Calculated properties

NbSi8Ta2Ti [No. 21], (2,2) superlattice | PBE | mean interatomic distance between niobium and its 14 nearest neighbouring atoms 2.872 Å
Ti2TaNbMo4 [P2/m], 1 + 1 superlattice | PBE | mean interatomic distance between niobium and its 14 nearest neighbouring atoms 2.959 Å | mean interatomic distance between tantalum and its 14 nearest neighbouring atoms 2.958 Å